First-principles data

According to PET-OMat-S+D3(BJ) (machine-learned potential), HfTiO4 (No. 88) (remark: doubtful: the cell and its end members may not have kept one structure) has an energy relative to the composition-weighted average of HfO2 and TiO2 in their P42/nmc forms of -57.48 meV/atom.